Calculated properties

| crystal | symmetry | case | method | remark | change in fault energy per 1% of sites, estimated for a dilute random solid solution [mJ/m²] |
|---|---|---|---|---|---|
| hafnium metal | P6₃/mmc | Ni solute atom at an Hf lattice site near the I2 SF on (0001) | r2SCAN | this method missed its lab check; the reference site may not be converged; a lower structure may be missing | -12.3 |
| osmium | P6₃/mmc | Ge solute atom at an Os lattice site near the I2 SF on (0001) | r2SCAN | this method missed its lab check; the reference site may not be converged | -38.3 |
| platinum | Fm-3m | molybdenum on a platinum site at a coherent twin boundary (CTB) on (111) | r2SCAN | this method missed its lab check; the reference site may not be converged | -3.6 |